Task: estimate the HSE06 result for interstitial-type In defect near the boundary of non-crystalline HfO₂ on non-crystalline InGaZn₄O₇ (0.4 Å into the amorphous HfO2 from interface 1, bonded to 4 O at charge +3, bonded to 3 O at charge +1, Fermi level at the VBM of amorphous InGaZn4O7, against tetragonal In) (remark: one site in one model; includes a wider rearrangement of the stack; not converged with the cell's size; its depth differs with its charge; a hybrid's energy for a metal is a doubtful reference; not checked against measurements).
Answer: formation energy, charge state +3 -6.82 eV

Task: estimate the r2SCAN on r2SCAN+rVV10 geometries result for a C atom (in C2H5Zn; bonded to 3 H and C) of reacted ZnEt2 (split into C2H5Zn (on O) and C2H5 (on Al)) on bare a-Al₂O₃ surface (surface concentration Γ = 0.90 nm⁻²) (remark: one small patch, and a learned potential made the glass; other products may be lower).
Answer: ground-state Bader charge of C 0.07 e, q_Bader(C) with the core hole (hole charge included) -1.07 e and increase in the adsorbate's Bader electron population with the core hole (an overestimate of the charge transfer) 0.10

Q: What does RPBE on rescaled r2SCAN geometries give for a free-standing 2.1 nm diameter [100] nanowire of PtAl (P213) (116 atoms per repeat, as Al58Pt58, 300 K, current along the wire) (remark: not checked against measurements; the k-mesh may miscount a channel)?
A: The ballistic conductance Gb is 7.76 G₀, the ballistic conductance per unit cross-sectional area is 0.170 ×10¹⁵ S/m², the ballistic conductance per unit area relative to bulk is 0.732 and the fraction of bulk conductivity at the same constant scattering time is 0.236.

Q: What does r2SCAN give for a Zn atom (bonded to 5 O; 2.59 Å from the defect) at an O vacancy holding two H (charge +2; as one H on metal and a hydroxyl; the missing O was bonded to 2 In and 2 Zn; nearest metals In at 1.9 Å, Zn at 2.1 Å, Zn at 2.2 Å, Ga at 3.1 Å and In at 3.2 Å) in amorphous In-Ga-Zn oxide (In:Ga:Zn = 1:1:4) (remark: not checked against measurements; a learned potential made the glass; without the cell's charged background, about 0.2 eV higher per unit of positive charge; with the core hole its sign may differ)?
A: The initial-state Zn 1s binding energy relative to the average for zinc in the defect-free film is 0.31 eV and the initial-state ΔBE(Zn 1s) vs. the same atom without the defect is 0.20 eV.

Q: What does HSE06 on r2SCAN+rVV10 geometries give for polar Pca2₁ ZrO₂ with cation-site fractions of 6.25% Sc and 3.12% Mo (stress-free boundary conditions, one quasirandom Zr₂₉Sc₂MoO₆₄ simulation cell, whole-cell polarization switching that swaps polar and spacer layers) (remark: not checked against measurements; the band's highest image may be no saddle; may be too low, as this method's own top may lie elsewhere; another path to the same state is lower)?
A: The ferroelectric switching barrier is 23.9 meV per formula unit.

Q: What does HISS + transition-state theory with a kT/h prefactor give for a normal Si-O bond close to the Si(001)/HfO₂ interface (0.4 Å into the Si from interface 1, the upper (001) face of Si against HfO2, total charge 0, reaction: Si-O + H2 → Si-H + H-O) (remark: one path at one site in one model; not checked against measurements)?
A: The log10 of the zero-point-energy-corrected forward reaction frequency in Hz (s⁻¹) at 125 °C is -16.2 and the log10 of the zero-point-energy-corrected forward reaction frequency in Hz (s⁻¹) at 400 °C is -4.1.

Q: What does ωB97X-D3(BJ) give for the activated complex through which BBr₃ and SiH(CH₃)₃ exchange ligands in the gas phase to form BHBr₂ and SiBr(CH₃)₃ (S = 0 pathway)?
A: The imaginary frequency magnitude is 155 cm⁻¹ and the Hirshfeld fragment charge (first reactant) is -0.27 e.

Task: estimate the r2SCAN ΔSCF result for the Cl_O–Ga_Zr complex in monoclinic zirconium dioxide (charge 0, on the O site with 3 Zr at 2.05 to 2.16 Å, atom: Cl with 1 Ga at 2.31 Å, 2 Zr at 2.49 to 2.53 Å and 7 O at 2.70 to 2.97 Å, part of the defect) (remark: such values missed their lab check, which had only other elements).
Answer: Cl 2p BE shift referenced to the chlorine-on-oxygen defect with charge +1 -0.36 eV, initial-state contribution to the Cl 2p core-level shift relative to substitutional Cl on the O site in charge state +1 -0.34 eV and core-hole screening contribution to the Cl 2p binding-energy shift with respect to substitutional Cl_O with charge +1 -0.02 eV

Task: estimate the PBEsol on r2SCAN+rVV10 geometries result for ferroelectric orthorhombic (Pca2_1) Hf₀.₅Zr₀.₅O₂(111) sandwiched between short-circuited Pt(111) electrodes (6 cation planes thick, ordered alloy, fcc Pt strained to fit the film, abrupt single-domain model, polarization counted from cubic fluorite, with Nb in place of all the outermost cations and 1/2 O added for each outermost cation at its top interface, polarized away from the top interface) (remark: not checked against measurements; an electrode reconstructed; an electrode reconstructed in the reference capacitor).
Answer: shift in the top-electrode electron injection barrier, referenced to the stoichiometric interface -0.36 eV

Q: What does HSE06 give for V_O with NH added near the interface of o-Hf₀.₅Zr₀.₅O₂(100) on a-SiO₂ (depth into orthorhombic Hf₀.₅Zr₀.₅O₂ from interface 1: 0.3 Å) (remark: one site in one model)?
A: The net spin magnetic moment in charge state 0 is 0.00 μ_B.

Task: estimate the PBEsol on HSE06 geometries result for Ge on Si's site next to S on O's site in alpha-quartz SiO2 (P3221) (charge +1, spin 1/2, about C1 symmetry, nucleus: O with 2 Si at 1.62 Å, 2.88 Å from the atom with the most spin).
Answer: ¹⁷O isotropic hyperfine coupling constant -10.6 MHz, axial component of the ¹⁷O hyperfine tensor, (A∥ − A_iso)/2 -6.84 MHz, ¹⁷O NQCC -4.83 MHz and net unpaired spin inside the atomic Voronoi polyhedron 0.043 electrons

Task: estimate the TASK result for Ga vacancy near the pseudomorphic Al₀.₅Ga₀.₅N/GaN(0001) interface (1.0 Å into the GaN from interface 1 (Ga-face (0001) GaN against Al₀.₅Ga₀.₅N), site bonded to 4 N) (remark: one site in one model; shallow levels aren't counted; the defect moves or rebonds away from this site; includes a wider rearrangement of the stack).
Answer: q(EF = E_VBM), GaN 3 e and q(EF = E_CBM), GaN -3 e